Computed values

CoVO3 in P-1 was studied in DFT-r2SCAN, where its total magnetic moment per atom equals 0.0 Bohr magnetons per atom.
CsF5Hf in #35 was studied in PBE0, where its total magnetic moment per atom equals 0.0 Bohr magnetons per atom.
Within DFT-HSE06, Ca2O8Pt3 in #166 is found to have a total magnetic moment per atom of 0.0 Bohr magnetons per atom.
Ba2BiO6V in #36 was studied in DFT-r2SCAN, where its total magnetic moment per atom equals 0.0 Bohr magnetons per atom.
Within DFT-r2SCAN, KCa3OsO6 in R-3c is found to have a total magnetic moment per atom of 0.0 Bohr magnetons per atom.
BaAl(BO3)(CO3) in R3c was studied in DFT-PBE, where its total magnetic moment per atom equals 0.0 Bohr magnetons per atom.
Er3ReSi2 in P63/mcm was studied in DFT-r2SCAN (remark: 4f moments left out), where its total magnetic moment per atom equals 0.0 Bohr magnetons per atom.
Within DFT-r2SCAN, Ca2Fe2IrO8 in #5 is found to have a total magnetic moment per atom of 0.0 Bohr magnetons per atom.
AgCaPb in #62 was studied in DFT-r2SCAN, where its total magnetic moment per atom equals 0.0 Bohr magnetons per atom.
CrO7V2 in #2 was studied in DFT-r2SCAN (remark: the magnetic order is undecided), where its total magnetic moment per atom equals 0.2 Bohr magnetons per atom.
Within r2SCAN+D4, (C2H4O)(Br2) in #63 is found to have a total magnetic moment per atom of 0.0 Bohr magnetons per atom.
FrS2Sc in #15 was studied in DFT-r2SCAN, where its total magnetic moment per atom equals 0.0 Bohr magnetons per atom.